Calculated properties

Li2Rb2GeS4 (C2/c, monoclinic) | r2SCAN+rVV10 shifted to the HSE06 gap | n at 589 nm along the indicatrix axis 55° from the crystallographic c axis: 2.00 | nb(589 nm): 2.03 | n(589 nm) at 32° from the a axis: 2.03